DFT results

chlorinated m-HfO₂(1̄11), Cl areal density 9.2 × 10¹⁴ cm⁻², reaction Hf(acnac)2* + Cl* + Hacnac(g) → Hf(acnac)3* + HCl(g) (acnac = 4-iminopent-2-en-2-olate) at a top Hf atom (originally bonded to 4 O and 3 Cl), 1.31 nm² cell / rev-vdW-DF2//r2SCAN+rVV10 (remark: not checked against measurements; includes the strain of a crowded layer; may include a rearrangement of the surface) / reaction energy of the ligand's uptake: 0.37 eV
fluorinated monoclinic ZrO2(-111), with 18.0 F per nm², reaction Zr* + CO(g) → Zr(CO)* at a top Zr atom (originally bonded to 6 F; already out on the surface, 6.4 Å from its lattice site), in a rebuilt form of the surface, 1.33 nm² cell / RPBE//r2SCAN+rVV10 (remark: not checked against measurements; a state may be metastable; the surface has many rebuilt forms, and lower ones may exist; the surface is metastable, as it has a lower form) / reaction energy of the ligand's uptake: 0.34 eV
(100) surface of β-ZrF₄, reaction Zr(tfac)* + F* + Htfac(g) → Zr(tfac)2* + HF(g) (tfac = trifluoroacetylacetonate) at a top Zr atom (originally bonded to 6 F), 1.54 nm² cell / rev-vdW-DF2//r2SCAN+rVV10 (remark: not checked against measurements; a state may be metastable; crowded by its periodic images) / reaction energy of the ligand's uptake: 0.09 eV
fivefold-coordinated site on the α-AlF₃ (011̄2) surface, reaction Al* + F* + Hdmae(g) → Al(dmae)* + HF(g) (dmae = 2-dimethylaminoethoxide) at a top Al atom (originally bonded to 5 F), 1.92 nm² cell / ωB97M-V//r2SCAN+rVV10 (remark: not checked against measurements) / reaction energy of the ligand's uptake: -1.07 eV
amorphous ZrF₄ model, reaction Zr(acac)2* + F* + Hacac(g) → Zr(acac)3* + HF(g) at a top Zr atom (originally bonded to 6 F), 1.39 nm² cell / rev-vdW-DF2//r2SCAN+rVV10 (remark: not checked against measurements; a state may be metastable; crowded by its periodic images; one site of one small amorphous model) / reaction energy of the ligand's uptake: 0.80 eV
fluorinated α-Al₂O₃ (0001) surface with an F coverage of 10.2 nm⁻², reaction Al* + DME(g) → Al(DME)* (DME = 1,2-dimethoxyethane) at a top Al atom (originally bonded to 3 F and 3 O), in a rebuilt form of the surface, 1.37 nm² cell / HSE06-D3(BJ)//r2SCAN+rVV10 (remark: not checked against measurements; a state may be metastable; the surface has many rebuilt forms, and lower ones may exist) / reaction energy of the ligand's uptake: -2.33 eV
(110) CuCl surface, reaction Cu* + pyridine(g) → Cu(py)* (py = pyridine) at a top Cu atom (originally bonded to 3 Cl), 1.60 nm² cell / rev-vdW-DF2//r2SCAN+rVV10 (remark: not checked against measurements; the whole slab distorted, so it may not be the real surface) / reaction energy of the ligand's uptake: -1.01 eV
six-coordinated surface site of GaF₃(011̄2), reaction Ga(Me2amd)2* + F* + H(Me2amd)(g) → Ga(Me2amd)3* + HF(g) (Me2amd = N,N'-dimethylacetamidinate) at a top Ga atom (originally bonded to 6 F), 2.01 nm² cell / ωB97M-V//r2SCAN+rVV10 (remark: not checked against measurements; a state may be metastable) / reaction energy of the ligand's uptake: 0.96 eV
clean β-Ga₂O₃(010) surface, reaction Ga(hfac)* + Hhfac(g) → Ga(hfac)2* + H* (on O) at a top Ga atom (originally bonded to 3 O), 1.37 nm² cell / HSE06-D3(BJ)//r2SCAN+rVV10 (remark: not checked against measurements; a state may be metastable; crowded by its periodic images; the surface is metastable, as it has a lower form) / reaction energy of the ligand's uptake: -2.13 eV
HfF4(-111), reaction Hf* + F* + Zn(C2H5)2(g) → Hf(C2H5)* + ZnF(C2H5)(g) at a top Hf atom (originally bonded to 6 F), 1.78 nm² cell / r2SCAN+rVV10 (remark: not checked against measurements) / reaction energy of the ligand's uptake: 1.04 eV
fivefold site on the (011̄2) surface of CrF₃, reaction Cr(NMe2)* + F* + HNMe2(g) → Cr(NMe2)2* + HF(g) at a top Cr atom (originally bonded to 5 F), 1.27 nm² cell / r2SCAN+rVV10 (remark: not checked against measurements; a ligand is more a radical than an anion; a state may be metastable; another spin state is close in energy; electrons also move or pair; includes a change of distant moments; its electronic state is in doubt) / reaction energy of the ligand's uptake: 1.03 eV
fluorinated In₂O₃(111) surface of the bixbyite phase at a F coverage of 3.4 nm⁻², reaction In(OCH3)* + F* + Si(CH3)3(OCH3)(g) → In(OCH3)2* + SiF(CH3)3(g) at a top In atom (originally bonded to 3 O and 3 F), 1.78 nm² cell / r2SCAN+rVV10 (remark: not checked against measurements) / reaction energy of the ligand's uptake: -0.40 eV
CdF2(111), reaction Cd* + F* + C2H6(g) → Cd(C2H5)* + HF(g) at a top Cd atom (originally bonded to 7 F), 1.50 nm² cell / RPBE//r2SCAN+rVV10 (remark: not checked against measurements; a state may be metastable) / reaction energy of the ligand's uptake: 2.13 eV
fivefold site on the (011̄2) surface of FeF₃, reaction Fe* + F* + Hacac(g) → Fe(acac)* + HF(g) at a top Fe atom (originally bonded to 5 F), 1.33 nm² cell / r2SCAN+rVV10 (remark: not checked against measurements) / reaction energy of the ligand's uptake: -1.06 eV
pristine rutile SnO₂(110), reaction Sn(SCH3)2* + CH3SH(g) → Sn(SCH3)3* + H* (on O) at a top Sn atom (originally bonded to 5 O), 1.29 nm² cell / HSE06-D3(BJ)//r2SCAN+rVV10 (remark: not checked against measurements; a state may be metastable; sensitive to the slab's thickness) / reaction energy of the ligand's uptake: -0.98 eV
(101̄4) MnCl₂ surface, reaction Mn* + Cl* + Hacnac(g) → Mn(acnac)* + HCl(g) (acnac = 4-iminopent-2-en-2-olate) at a top Mn atom (originally bonded to 5 Cl), 1.58 nm² cell / HSE06-D3(BJ)//r2SCAN+rVV10 (remark: not checked against measurements) / reaction energy of the ligand's uptake: 0.35 eV
(111) surface of β-PbF₂, reaction PbI* + F* + HI(g) → PbI2* + HF(g) at a top Pb atom (originally bonded to 7 F), 1.35 nm² cell / r2SCAN+rVV10 (remark: not checked against measurements; may include a rearrangement of the surface) / reaction energy of the ligand's uptake: -0.54 eV
NiCl₂(101̄4) slab with one more NiCl₂ unit, reaction NiH* + Cl* + H2(g) → NiH2* + HCl(g) at the added Ni atom (originally bonded to 4 Cl), 1.44 nm² cell / rev-vdW-DF2//r2SCAN+rVV10 (remark: not checked against measurements; a state may be metastable; another spin state is close in energy; its electronic state is in doubt) / reaction energy of the ligand's uptake: 1.52 eV
(111)-oriented bixbyite Sc₂O₃ with a clean surface, reaction Sc(CH3COO)* + CH3COOH(g) → Sc(CH3COO)2* + H* (on O) at a top Sc atom (originally bonded to 5 O), 1.67 nm² cell / HSE06-D3(BJ)//r2SCAN+rVV10 (remark: not checked against measurements; a state may be metastable) / reaction energy of the ligand's uptake: -2.14 eV
fluorinated bixbyite Y2O3(111), with 3.1 F per nm², reaction Y* + F* + H2(g) → YH* + HF(g) at a top Y atom (originally bonded to 3 O and 3 F), 1.94 nm² cell / HSE06-D3(BJ)//r2SCAN+rVV10 (remark: not checked against measurements) / reaction energy of the ligand's uptake: 2.24 eV
six-coordinated surface site of ScF₃(100), reaction Sc(NMe2)* + F* + HNMe2(g) → Sc(NMe2)2* + HF(g) at a top Sc atom (originally bonded to 6 F), 1.62 nm² cell / rev-vdW-DF2//r2SCAN+rVV10 (remark: not checked against measurements; a state may be metastable) / reaction energy of the ligand's uptake: 1.37 eV
(101̄0) LaCl₃ surface, reaction La* + PF3(g) → La(PF3)* at a top La atom (originally bonded to 8 Cl), 1.96 nm² cell / HSE06-D3(BJ)//r2SCAN+rVV10 (remark: not checked against measurements) / reaction energy of the ligand's uptake: -0.56 eV
a-SiO₂ with free OH at 1.4 per nm², reaction Si* + H(Me2amd)(g) → Si(Me2amd)* + H* (on O) (Me2amd = N,N'-dimethylacetamidinate) at a top Si atom (originally bonded to 4 O), 1.45 nm² cell / rev-vdW-DF2//r2SCAN+rVV10 (remark: not checked against measurements; another Si also takes a fifth neighbour, which the equation doesn't show; one patch of a glass that a learned potential made; the site is in a strained three-membered ring; the surface is metastable, as it has a lower form) / reaction energy of the ligand's uptake: -1.60 eV
β-Si₃N₄(0001) (θ_F = 6.0 nm⁻², θ_NH = 6.0 nm⁻²), reaction Si* + F* + Htfac(g) → Si(tfac)* + HF(g) (tfac = trifluoroacetylacetonate) at a top Si atom (originally bonded to 3 N and 1 F), 1.50 nm² cell / ωB97M-V//r2SCAN+rVV10 (remark: not checked against measurements) / reaction energy of the ligand's uptake: 0.39 eV
SnF4(001), reaction SnH2* + F* + H2(g) → SnH3* + HF(g) at a top Sn atom (originally bonded to 6 F), 1.65 nm² cell / ωB97M-V//r2SCAN+rVV10 (remark: not checked against measurements; a state may be metastable) / reaction energy of the ligand's uptake: 1.18 eV